Computed values

PBE predicts that Al$_{3}$SbAs$_{2}$ (space group P3m1) (under +4.5% shear between [11$\bar{2}$0] and [1$\bar{1}$00]) has a lowest optical phonon at the zone centre (negative if imaginary) of 51.73 cm⁻¹.